Q: What does PET-OMat-S (machine-learned potential) give for WV3C2N2 (P-6m2)?
A: The lowest optical phonon at the zone centre (negative if imaginary) is 123.7 cm⁻¹.

Task: estimate the DFT-LDA result for Ga4AlAs5 (I-4).
Answer: formation energy -0.35 eV/atom

Task: estimate the GGA-PBEsol result for trigonal BeCaSbH (P3m1).
Answer: elastic Debye temperature 408.7 K

Q: What does HSE give for SiSb4Se7 (P-3m1) (on the lattice of SiBi4Se7) (remark: doubtful)?
A: The calculated band gap is 0.45 eV.